crystal; symmetry; system; method; remark; result
WMoSi4; -; (100) film, about 9 Å thick ({110} on the underlying tetragonal axes), with Nb for the outermost Mo; DFT-PBE; -; "mean distance to the closest neighbouring atom 2.561 Å; thickness excluding van der Waals radii 7.017 Å; nearest-neighbor distance between a substituted site and the rest of the film 2.642 Å"
NiAs-type CrTe(11-20) surface; P63/mmc; 8.1 Å film; DFT-PBEsol; -; "mean distance to the closest neighbouring atom 2.693 Å; vertical distance between the film's topmost and bottommost nuclei 6.371 Å; smallest interatomic separation 2.667 Å"
Fe2CoNi; P4/mmm; (110) surface, 8.1 Å film; DFT (LDA); doubtful: the cells may differ in a second way, such as a distortion that only some of them made, so their differences needn't come from the stated change; "mean distance to the closest neighbouring atom 2.350 Å; vertical distance between the film's topmost and bottommost nuclei 6.264 Å; smallest interatomic separation 2.337 Å"
SrCaPBr; -; (110) film, about 9 Å thick (on the ordered crystal's own axes), with Cd for the outermost Ca; DFT-PBEsol; -; "mean distance to the closest neighbouring atom 2.928 Å; thickness excluding van der Waals radii 6.703 Å; nearest-neighbor distance between a substituted site and the rest of the film 2.938 Å"
Hf1 Se4 Sn1(001) surface; I41/a; 13.7 Å film; DFT-PBEsol; -; "mean distance to the closest neighbouring atom 2.622 Å; vertical distance between the film's topmost and bottommost nuclei 13.05 Å; smallest interatomic separation 2.604 Å"
S1 Sc1; -; slab model of the (110) surface, about 9 Å thick, with Pb for the outermost Sc; DFT-PBEsol; -; "mean distance to the closest neighbouring atom 2.593 Å; thickness excluding van der Waals radii 9.367 Å; nearest-neighbor distance between a substituted site and the rest of the film 2.785 Å"
rutile TiO2(001) surface; -; 5.8 Å film; DFT (LDA); -; "mean distance to the closest neighbouring atom 1.779 Å; vertical distance between the film's topmost and bottommost nuclei 4.574 Å; smallest interatomic separation 1.758 Å"
Hg4 Se5 Zn1(11-20) surface; R3m; 8.7 Å film; DFT-PBE; -; "mean distance to the closest neighbouring atom 2.575 Å; vertical distance between the film's topmost and bottommost nuclei 7.204 Å; smallest interatomic separation 2.430 Å"
cuprite Cu2O(111) surface; -; 10.0 Å film; DFT-PBE; -; "mean distance to the closest neighbouring atom 1.869 Å; vertical distance between the film's topmost and bottommost nuclei 8.874 Å; smallest interatomic separation 1.842 Å"
monoclinic NaNiO2(100) surface; -; 7.5 Å film; DFT-r2SCAN; doubtful: the cell's symmetry or starting geometry may have kept it from a lower structure; "mean distance to the closest neighbouring atom 1.940 Å; vertical distance between the film's topmost and bottommost nuclei 7.290 Å; smallest interatomic separation 1.819 Å"
MoAlB MAB phase(001) surface; Cmcm; 7.7 Å film; DFT-PBEsol; -; "mean distance to the closest neighbouring atom 2.141 Å; vertical distance between the film's topmost and bottommost nuclei 6.427 Å; smallest interatomic separation 1.744 Å"
Al1 Mo3(010) surface; Immm; 8.8 Å film; DFT-PBE; -; "mean distance to the closest neighbouring atom 2.645 Å; vertical distance between the film's topmost and bottommost nuclei 6.683 Å; smallest interatomic separation 2.604 Å"